{"formula": "bixbyite diindium trioxide", "sg": "No. 206", "case": "complex formed by an oxygen interstitial and an oxygen interstitial, charge 0, atom: O with 1 O at 1.49 Å and 2 In at 2.09 to 2.18 Å, part of the defect", "xc": "r²SCAN ΔSCF", "remark": "such values missed their lab check", "O 1s core-level binding energy shift from the defect-free crystal [eV]": 1.64, "initial-state contribution to the O 1s core-level shift relative to the perfect crystal [eV]": 1.08, "final-state contribution to the O 1s core-level shift relative to the perfect crystal [eV]": 0.56}
{"formula": "amorphous InGaZnO4 with a low mass density of 4.75 g cm⁻³", "case": "O atom (of a hydroxyl; neighbours Zn at 2.00 Å (which has 4 O), Ga at 2.17 Å (5 O), In at 2.17 Å (5 O); H at 0.977 Å; 0.98 Å from the defect) at interstitial H (charge -1; as a hydroxyl; nearest metals Zn at 2.3 Å, In at 2.6 Å, In at 2.7 Å, In at 2.8 Å and Ga at 2.9 Å)", "xc": "LAK ΔSCF on r²SCAN geometries", "remark": "a learned potential made the glass; metals trap two of the electrons, and in HSE06 such forms are almost never as stable as charge +1; includes a lasting rearrangement of the glass; without the cell's charged background, about 0.2 eV higher per unit of positive charge", "O 1s core-level shift (CLS) from the mean O binding energy in the pristine film [eV]": 1.40}
{"formula": "amorphous Al2O3 with 7.2 OH groups/nm²", "case": "O atom (in CHO2; bonded to C; accepting an H bond from O) of reacted HCOOH (split into CHO2 (on Al) and H (on O)), areal coverage of 0.90 per square nanometer", "xc": "PBEsol ΔSCF on r²SCAN+rVV10 geometries", "remark": "not checked against measurements; one small patch, and a learned potential made the glass; the surface is metastable, as it has a lower form; other products may be lower", "O 1s XPS chemical shift referenced to the O atom bonded to C in the free HCOOH molecule [eV]": -1.35}
{"formula": "hydroxylated h-La2O3(0001) with 10.0 OH nm⁻²", "case": "surface O atom (bonded to 5 La; 3.2 Å below the surface's top heavy atom; one of 4 alike)", "xc": "HSE06 ΔSCF on r²SCAN+rVV10 geometries", "remark": "its lab check passed, but had no case like this; one of several forms of this termination; the surface is metastable, as it has a lower form; the substrate's O line converged slowly; a little less sure, as it converged slowly", "O 1s relative binding energy (substrate line set to zero) [eV]": -0.20}